Simulation summary

With r2SCAN+rVV10//rev-vdW-DF2, we obtain for the elementary step HCOOH* ⟶ HCOO* + H* on a Ru(0001) surface precovered with 2,3-dimethylbutadiene at 1.3 nm⁻² (1.59 nm² cell, dmbd: 2,3-dimethylbutadiene) (remark: the same calculation in rev-vdW-DF2 missed its lab check on clean surfaces' barriers) an activation barrier from the adsorbed reactant of 0.22 eV and a reverse activation barrier from the separately adsorbed products of 1.52 eV.
With r2SCAN+rVV10//rev-vdW-DF2, we obtain for the reaction Hf(CH3O)(MeCp)2(CH3)(NH2)* → Hf(CH3O)(MeCp)2(NH2)* + CH3* on Hf/N-terminated HfN(100) (remark: the same calculation in rev-vdW-DF2 missed its lab check; only an estimate, as no saddle converged) an activation barrier from the adsorbed reactant of 1.01 eV.
Calculations on the reaction Ni(dmap)2* → Ni(CH3N(CH3)CHCH(CH3)O)(dmap)* + H* on Ni/Si-terminated NiSi(111) (dmap: 1-dimethylamino-2-propoxide) with optB88-vdW//rev-vdW-DF2 (remark: the same calculation in rev-vdW-DF2 missed its lab check; the barrier may be far too high, as the path may not begin at the reactant's lowest pose) yield an activation barrier from the adsorbed reactant of 2.23 eV and an energy of the transition state relative to the gas-phase reactant of -2.64 eV.
Calculations on SiH2I2(ads) → SiHI2(ads) + H(ads) on Si-terminated IrSi(011), axes b < a < c, at an Cl precoverage of 8.9 nm⁻² (lateral cell area: 1.57 nm²) with r2SCAN+rVV10//rev-vdW-DF2 (remark: the same calculation in rev-vdW-DF2 missed its lab check on clean surfaces' barriers; it may split as it lands; only an estimate, as no saddle converged) yield an activation barrier from the adsorbed reactant of 1.03 eV.
With r2SCAN+rVV10//rev-vdW-DF2, we obtain for Rh(cyclo-CCHCHCHCH)(CO)2* → Rh(CO)2* + cyclo-CCHCHCHCH* on Rh(100) (remark: the same calculation in rev-vdW-DF2 missed its lab check; an adsorbate's ring lies on the surface, and has nearly left its metal) an activation barrier from the adsorbed reactant of 0.70 eV.
Calculations on the reaction Cu(CF3C(O)CC(CF3)O)(cod)* → Cu(cod)* + CF3C(O)CC(CF3)O* on Al-terminated θ-CuAl2(001) (cod: 1,5-cyclooctadiene) with optB88-vdW//rev-vdW-DF2 (remark: the same calculation in rev-vdW-DF2 missed its lab check) yield an activation barrier from the adsorbed reactant of 0.14 eV.
Calculations on AlCl2I* → AlCl2* + I* on Al/Cu-terminated η2-CuAl(001) (axes b < c < a) with rev-vdW-DF2 (remark: this method missed its lab check) yield an activation barrier from the adsorbed reactant of 0.36 eV and an energy of the transition state relative to the gas-phase reactant of -1.94 eV.
Calculations on MoOCl3(a) → MoCl3(a) + O(a) on the Mo(110) surface with a preadsorbed zinc density of 14.3 atoms/nm² (lateral cell area: 1.12 nm²) with optB88-vdW//rev-vdW-DF2 (remark: the same calculation in rev-vdW-DF2 missed its lab check on clean surfaces' barriers) yield an activation barrier from the adsorbed reactant of 1.66 eV, an energy of the transition state relative to the gas-phase reactant of -0.24 eV and an energy of the transition state less that on the clean surface, both relative to the gas of 4.51 eV.